## AlH(CH3) on Al/Ni-terminated NiAl(110) with 3.0 Me-amd nm⁻² preadsorbed, 1.64 nm² cell, Me-amd: N,N'-dimethylacetamidinate
r²SCAN+rVV10//rev-vdW-DF2 results
remark: the same calculation in rev-vdW-DF2 missed its lab check on clean surfaces; the clean surface's cell may differ in width
shift in adsorption energy vs. the clean surface (positive if weaker): 0.02 eV

## interstitial H in amorphous In-Hf oxide (In:Hf = 5:1), 155-atom sample no. 3
r²SCAN + transition-state theory results
remark: a learned potential made the glass; not checked against measurements
hydrogen/deuterium diffusion coefficient ratio, DH/DD, at 100 °C: 2.7
hydrogen/deuterium diffusion coefficient ratio, DH/DD, at 200 °C: 2.0
hydrogen/deuterium diffusion coefficient ratio, DH/DD, at 300 °C: 1.8
hydrogen/deuterium diffusion coefficient ratio, DH/DD, at 400 °C: 1.7